HSE06 run on orthorhombic antimony selenide (Pnma, orthorhombic), Sr substituting for Sb (Sr_Sb), Wyckoff 4c, CN = 6 (Se), d_avg = 2.95 Å (remark: not checked against measurements) finished: maximum stable charge state, q_max = 1 e, lowest thermodynamically stable charge state = -1 e
DD-RSH-CAM run on rhombohedral antimony telluride (R-3m, rhombohedral), Pt substituting for Sb (Pt_Sb) (remark: a further charge may be stable; this method missed its lab check) finished: maximum stable charge state, q_max = 0.00 e, lowest thermodynamically stable charge state = -1 e
DD-RSH-CAM run on rhombohedral YOF (R-3m), Cd on Y's site (remark: a further charge may be stable; this method missed its lab check) finished: maximum stable charge state, q_max = 1 e
r2SCAN with HSE06 band edges run on ordered Ga0.25Al0.75P (P-43m, cubic), Ge substituting for Al (Ge_Al), alloy with an ordered atomic arrangement (remark: this method missed its lab check) finished: maximum stable charge state, q_max = 1 e, lowest thermodynamically stable charge state = 0.00 e
r2SCAN+rVV10 with HSE06 band edges run on ordered Ga0.5Al0.5Sb (P-4m2, tetragonal), N at an interstitial site (N_i), alloy with an ordered atomic arrangement (remark: a lower state may be missing; a charge may not be stable) finished: maximum stable charge state, q_max = 1 e
r2SCAN+rVV10 with HSE06 band edges run on zinc-blende cadmium telluride, F substituting for Te (F_Te) (remark: this method missed its lab check) finished: maximum stable charge state, q_max = 1 e, lowest thermodynamically stable charge state = -1 e
HSE06 run on BiSbTe3 (P2/m, monoclinic), Re substituting for Sb (Re_Sb), alloy with an ordered atomic arrangement (remark: this method missed its lab check) finished: maximum stable charge state, q_max = 1 e, lowest thermodynamically stable charge state = 0.00 e
DD-RSH-CAM run on wurtzite beryllium oxide (P63mc, hexagonal), Au substituting for Be (Au_Be) (remark: the carriers may be the host's own; a charge may not be stable; a further charge may be stable; this method missed its lab check) finished: maximum stable charge state, q_max = 3 e